BaRb2O2 in No. 19
functional: HSE06+D3
formation energy from the elements: -1.72 eV per atom